Calculated properties

- KTl in P6₃/mmc, #194: r2SCAN formation energy -0.15 eV/atom; vs experimental value: KTl (Cmce): formation enthalpy -13.5 kcal/mol (298 K)
- Gd₃AlO₆ in Cmc2₁, #36: r2SCAN formation energy -3.64 eV/atom